Computed values

Within PBEsol, the (100) ordered Hg₀.₇₅Zn₀.₂₅Se surface (I4̄2m) (12.0 Å thick) is found to have a calculated band gap of 0.61 eV.

A thin (100)-oriented layer of FePt₂Ni (ca. 9 Å thick, outermost iron exchanged for manganese) was studied in HSE06, where its calculated band gap equals 0.00 eV.

orthorhombic GeSe was studied in r2SCAN+rVV10, where its calculated band gap equals 1.01 eV. In experiments on GeSe (Pnma), the band gap is 1.16 eV (orthorhombic).

Within PBEsol, a (110) film of YAuCuIn (about 10 Å thick) is found to have a calculated band gap of 0.00 eV.

the (110) Ir₄CoAl₅ surface (P4/mmm) (8.4 Å thick) was studied in PBEsol, where its calculated band gap equals 0.00 eV.

Y₅ScCu₄ (P4/mmm) was studied in HSE06, where its calculated band gap equals 0.00 eV.

The (100) surface of RaBe2P2 (I4/mmm) (11.3 Å film) was studied in HSE06, where its calculated band gap equals 0.99 eV.

Within HSE06, CdHg₂Se₂Te (Cmc2₁) is found to have a calculated band gap of 0.45 eV.